Calculated properties

Task: estimate the B3LYP-D3(BJ) saddle energies with OrbMol vibrations in Eyring rates result for HF/TFA (240 °C, 1500 Pa) (remark: the pressure is the additive's, beside 1,000 Pa of HF).
Answer: additive's share of the nitride etching rate 0.90, log₁₀[ER_nitride/(nm/min)] -1.99 and decimal logarithm of the selectivity in favour of nitride 3.92